## rhombohedral AgGeP (R3m, #160)
HSE results
computed E_gap: 1.4 eV

## AlTlBiAsTe4 (P2/m)
HSE results
computed E_gap: 0.0 eV

## Ca2Rh3Zn (R-3m)
PET-OMat-S (machine-learned potential) results
heat of formation: -0.5 eV per atom

## SnSi2 (Imma), -1.5% biaxial strain in the (001) plane
optB88-vdW results
density of electronic states g(E) within roughly 0.2 eV on either side of the Fermi level: 0.133 states/eV per atom